MGGAC run on tetragonal Ti2Pt9Ge in P4/mmm, no. 123, neutral V_Ti, 24-atom cell finished: DOS within ~0.4 eV of E_F = 0.534 states/eV per atom
r²SCAN run on tetragonal La2Ni4AlP3 in P-4m2, no. 115, Hg_Al, 1 in 4 finished: DOS within ~0.4 eV of E_F = 0.552 states/eV per atom